Simulation summary

Calculations on KLaSTe [R3m] with HSE06 yield a theoretical band gap of 2.4 eV.
Calculations on Cd2SeTe [R-3m] with PBEsol yield a volume per atom of 24 A^3/atom.
With r2SCAN, we obtain for CdHgZn2S4 [P3m1] a bulk modulus B of 66 GPa.
Calculations on SnZrTi2O8 [P-4m2] with MACE-MPA-0 (machine-learned potential) yield a lowest optical phonon frequency at Γ (imaginary shown as negative) of -138.5 cm⁻¹.